Calculated properties

An O atom (bonded to 3 Ga; 2.76 Å from the defect) at an O vacancy (charge 0; the missing O was bonded to 2 Ga and 1 Zn; nearest metals Zn at 1.6 Å, Ga at 1.7 Å, Ga at 2.4 Å, Ga at 3.1 Å and Ga at 3.2 Å) in amorphous Ga-Zn oxide (Ga:Zn = 2:1) was studied in LAK on r2SCAN geometries (remark: such values missed their lab check; a learned potential made the glass), where its C_Q (e²qQ/h) of ¹⁷O equals 6.14 MHz.
a substrate-free cubic CeO2 film (Fm-3m fluorite phase, (111) orientation, 5 cation layers) (surface loading of 5 HF for every 51 Å² of each face) was studied in r2SCAN+rVV10 (remark: not checked against measurements), where its surface excess stress parallel to the cell edge of length 7.67 Å (positive values indicate tension) equals -1.44 N/m, its surface stress σs perpendicular to the 7.67 Å cell vector (negative if compressive) equals -1.17 N/m and its magnitude of the surface shear stress along the 7.67 Å cell edge equals 0.23 N/m.
An ordered monolayer of the alkyne C12H5F17 (R-C≡CH → RCC* + ½ H2, R = 1H,1H,2H,2H-perfluorodecyl) on Ag(111) (clean surface) (3.47 molecules/nm², 1 per cell) was studied in r2SCAN+rVV10 on rev-vdW-DF2 geometries (remark: not checked against measurements), where its reaction energy per molecule relative to the uncoated surface and gas-phase molecules (negative = favorable) equals -1.14 eV and its Φ_bare equals 4.51 eV.
a 2-atom Au cluster on monolayer 1T-SnS2 (lowest form found, unreacted with the surface) was studied in r2SCAN+rVV10 (remark: this method missed its lab check; rests on an intact structure that is metastable against reacting with the surface), where its energy gain per atom on clustering of isolated adatoms (positive if clustering is favorable) equals 0.47 eV and its energy to remove one atom from the cluster as an isolated adatom equals 0.93 eV.
Within DFT-LDA, 6L MoS2 (AbA/BcB/CaC/AbA/CaC/AbA) (stacking notation starts at the bottom, capitals mark anions) (remark: not checked against measurements) is found to have a unit-cell parameter frozen at the single-layer value of 3.120 angstrom, a potential step (top vacuum minus bottom vacuum) of -251.1 mV and a perpendicular 2D polarization P⊥ (positive from bottom to top) of -2.223 pC/m.
V_N near the Si3N4/Si(111) interface (5.4 Å from interface 1 in a-Si3N4, coordinated by 3 Si) was studied in HSE (remark: one site in one model), where its net spin magnetic moment in charge state +1 equals 0.00 Bohr magnetons and its minimum Si–Si distance across the vacancy (q = +1) equals 2.47 angstrom.
the reaction SiH3CH3* → SiH2CH3* + H* on Ru/Si-terminated CsCl-type RuSi(110) precovered with 7.2 Cl per nm² (0.97 nm² cell) was studied in harmonic transition-state theory on RPBE//rev-vdW-DF2 (remark: the layer rearranges into a higher form than its reference, and a lower one may exist; the surface itself rearranges; the reactant is unbound in this method, so this means little), where its base-10 logarithm of the forward reaction rate constant in s⁻¹ at 200 °C equals 8.7, its base-10 logarithm of the forward reaction rate constant in s⁻¹ at 300 °C equals 9.5 and its base-10 logarithm of the forward reaction rate constant in s⁻¹ at 400 °C equals 10.1.
Within r2SCAN+rVV10, the reaction O-H* + ZrCp(NMe2)3 → O-Zr(C5H5)(NMe2)2* + HNMe2 (first ligand exchange) on Ge(100)-(2×1), with one OH and one H on each dimer, and every OH on the same side of the row (1.28 nm² cell) (remark: not checked against measurements) is found to have a binding energy before reaction (negative if bound) of -1.06 eV, a reaction energy from separated reactants to separated products of -1.52 eV, an E(separated products, best site found) − E(separated reactants) of -1.65 eV, a reaction energy ΔE, separated reactants → adsorbed products (before desorption) of -2.34 eV and a desorption energy of the gas-phase product of 0.82 eV.